Calculated properties

CaPbHfTiO6 (space group Pm, No. 6); DFT (PBEsol); compression modulus: 122 GPa
PdNiSi2 (space group P21/m); SevenNet-l3i5 (machine-learned potential); compression modulus: 156 GPa
SrCaC2O6 (space group R-3); MACE-MPA-0 (machine-learned potential); compression modulus: 68 GPa
InAl2GaO6 (space group R3, No. 146); MACE-MPA-0 (machine-learned potential); compression modulus: 195 GPa
Cd3MgZn2Te6 (space group P31m, No. 157); DFT (PBEsol); compression modulus: 42 GPa
Li2AlInTe4 (space group I-4); MACE-MPA-0 (machine-learned potential); compression modulus: 26 GPa
SiGe7 (space group P-43m, No. 215); MACE-MPA-0 (machine-learned potential); compression modulus: 75 GPa
La2Ni4Si3Ge (space group Amm2); PET-OMat-S (machine-learned potential); compression modulus: 113 GPa